We ran SevenNet-l3i5 (machine-learned potential) on MgZn5S5Se (P3m1) and found that its lowest optical phonon at the zone centre (negative if imaginary) is 34.67 cm⁻¹.

We ran HSE06 hybrid DFT on Hg2Mg6S7Se (No. 156) (in the Hg2Cd6S7Se lattice) and found that its theoretical smallest direct gap is 1.929 eV.

We ran rVV10 on C5H8Te3 (C2/c) (remark: without LO-TO splitting) and found that its highest zone-center phonon is 3033 cm-1.

When Al6MoO12 (No. 148) is calculated with r2SCAN meta-GGA, the theoretical band gap is 2.76 eV.

When NbS (No. 187) (biaxial ε_∥ = +1.5%, (0001) plane) is calculated with SG4, the density of states within about 0.2 eV of the Fermi level is 0.610 states/eV per atom, the mean Fermi velocity is 5.721 10⁵ m/s, the energy relative to the unstrained cell is 6.485 meV/atom and the mean in-plane stress, positive in tension is 4.679 GPa.

When Ca2LaIn9 (I4/mmm) (I4/mmm order with 56% unlike pairs) is calculated with r2SCAN meta-GGA, the formation energy is -0.46 eV/atom.

We ran DFT (PBEsol) on Fe4Cd3Ge (No. 123) and found that its density of states within about 0.2 eV of the Fermi level is 0.912 states/eV per atom, its spin polarisation near the Fermi level is -59.34 %, its shear modulus (Hill average) is 53.81 GPa, its Young's modulus (Hill average) is 141.6 GPa, its elastic constant C11 is 212.1 GPa and its elastic constant C12 is 77.83 GPa.

When CsNa2TaSe3O (No. 8) (under 2 GPa pressure) is calculated with HSE06 hybrid DFT, the lattice constant a is 9.009 Å, the lattice constant b is 10.14 Å, the lattice constant c is 5.794 Å, the density is 4.734 g/cm³, the mean distance to the nearest neighbour is 2.340 Å and the shortest distance from O to its first shell of neighbours is 1.781 Å.

We ran r²SCAN-L on Mg3ZnHg2S4Se2 (P1) and found that its electron effective mass is 0.21 m_e.

We ran r2SCAN meta-GGA on In2Ge2S7 (Fd-3m) (at 8 GPa) and found that its lattice constant a is 11.86 Å, its density is 4.779 g/cm³, its mean distance to the nearest neighbour is 2.390 Å, its shortest distance from In to its first shell of neighbours is 2.567 Å, its longest distance from In to its first shell of neighbours is 2.868 Å and its change in volume is -7.578 %.

When Hf5Mo4 (No. 164) is calculated with WC, the density of states within about 0.2 eV of the Fermi level is 1.160 states/eV per atom.

We ran MACE-MPA-0 (machine-learned potential) on Cs2Rb2KCuAs2 (No. 166) and found that its volume is 37.2 Å³/atom.